First-principles data

ωB97X-D3(BJ) predicts that the pre-reactive complex for the protonolysis reaction NbI5 + CH3OH → Nb(CH3O)I4 + HI in the gas phase (singlet state) has a H-I bond distance (bond that forms during the reaction) of 2.66 angstrom and a bond order (Mayer) of the H–I bond formed on going from reactants to products of 0.04.

ωB97X-D3(BJ) gives the NbI5 + HCOOH → Nb(HCOO)I4 + HI TS (protolysis, gas phase) (singlet pathway) a r(H–I) for the bond being formed of 1.61 angstrom and a Mayer bond order between the bond-forming H and I atoms of 0.95.

ωB97X-D3(BJ) predicts that the gas-phase reaction HfI4 + HOSiH2OSiH2OH → Hf(OSiH2OSiH2OH)I3 + HI (second reactant: a molecular model of a pair of neighbouring silanols; surface modeled: silica) has a r(H–I) for the bond formed in the second product of 1.61 angstrom and a Mayer bond order (MBO) of the newly formed H–I bond in the second product of 0.99.

ωB97X-D3(BJ) gives the gas-phase addition TS for MoO2F2 + HI → MoO(OH)F2I (singlet pathway) a breaking H–I bond length of 1.90 angstrom, a Mayer bond order of the breaking H–I bond of 0.50, a r(Mo–I) for the bond being formed of 3.08 angstrom, a Mayer bond order between the bond-forming Mo and I atoms of 0.56, a r(H–O) for the bond being formed of 1.23 angstrom and a Mayer bond order between the bond-forming H and O atoms of 0.42.

ωB97X-D3(BJ) gives the transition state (HfI4 + SiF(OH)(OSiH3)2 → Hf(OSiF(OSiH3)2)I3 + HI, gas phase) (singlet path; second reactant: a molecular model of a silanol beside a fluoride; surface modeled: silica) (remark: another of the model's groups binds in the highest saddle, which may lie too low) a r(H–I) for the bond being formed of 1.74 angstrom and a Mayer bond order between the bond-forming H and I atoms of 0.71.

ωB97X-D3(BJ) predicts that the reactant complex of the gas-phase protolysis NbI5 + N2H4 → Nb(NH2NH)I4 + HI (singlet) has a H-I bond distance (bond that forms during the reaction) of 2.87 angstrom and a bond order (Mayer) of the H–I bond formed on going from reactants to products of 0.00.

ωB97X-D3(BJ) gives the gas-phase addition RuO4 + HI → RuO3(OH)I (remark: a species has a lower, rearranged form) a hydrogen–iodine distance across the broken bond in the product of 4.66 angstrom, a Mayer bond order (MBO) of the cleaved H–I bond in the product of 0.00, a length of the newly formed Ru–I bond in the product of 2.64 angstrom, a Ru-I Mayer BO (bond formed, product) of 1.03, a length of the newly formed H–O bond in the product of 0.97 angstrom and a H-O Mayer BO (bond formed, product) of 0.94.

ωB97X-D3(BJ) predicts that the gas-phase transition state leading from HfI4 + HOSiH2OSiH2OH to Hf(OSiH2OSiH2OH)I3 + HI (singlet path; second reactant: a molecular model of a pair of neighbouring silanols; surface modeled: silica) (remark: another of the model's groups binds in the highest saddle, which may lie too low) has a r(H–I) for the bond being formed of 1.72 angstrom and a Mayer bond order between the bond-forming H and I atoms of 0.74.

ωB97X-D3(BJ) predicts that the MoO2I2 + N2H4 → MoO2(NH2NH)I + HI TS (protolysis, gas phase) (step 1 of the 2-step path with 2S+1 = 1) has a H-I bond distance (bond that forms during the reaction) of 2.29 angstrom and a bond order (Mayer) of the H–I bond formed on going from reactants to products of 0.29.

ωB97X-D3(BJ) gives the pre-reactive complex for the protonolysis reaction TiI4 + H2O2 → Ti(OOH)I3 + HI in the gas phase (singlet state) a H-I bond distance (bond that forms during the reaction) of 2.57 angstrom and a bond order (Mayer) of the H–I bond formed on going from reactants to products of 0.09.

ωB97X-D3(BJ) predicts that the gas-phase reaction HfI4 + SiH(OSiH3)3 → Hf(Si(OSiH3)3)I3 + HI (second reactant: a molecular model of a hydride; surface modeled: silica) has a r(H–I) for the bond formed in the second product of 1.61 angstrom and a Mayer bond order (MBO) of the newly formed H–I bond in the second product of 0.99.

ωB97X-D3(BJ) gives the reactant-complex minimum on the gas-phase potential energy surface for HfI4 + SiH3NHSiH3 → Hf(N(SiH3)2)I3 + HI (singlet; second reactant: a molecular model of an imide bridge; surface modeled: silicon nitride) a H-I bond distance (bond that forms during the reaction) of 2.80 angstrom and a bond order (Mayer) of the H–I bond formed on going from reactants to products of 0.00.

ωB97X-D3(BJ) predicts that the TiI4·CH3CH(CH3)OH adduct preceding gas-phase protolysis to Ti(CH3CH(CH3)O)I3 and HI (singlet state) has a H-I bond distance (bond that forms during the reaction) of 2.68 angstrom and a bond order (Mayer) of the H–I bond formed on going from reactants to products of 0.04.

ωB97X-D3(BJ) predicts that the pre-reactive complex for the protonolysis reaction HfI4 + N2H4 → Hf(NH2NH)I3 + HI in the gas phase (singlet state) has a H-I bond distance (bond that forms during the reaction) of 2.98 angstrom and a bond order (Mayer) of the H–I bond formed on going from reactants to products of 0.00.

ωB97X-D3(BJ) gives the HfI4 + SiH4 → Hf(SiH3)I3 + HI silylation transition state in the gas phase (singlet pathway) a r(H–I) for the bond being formed of 1.66 angstrom and a Mayer bond order between the bond-forming H and I atoms of 0.77.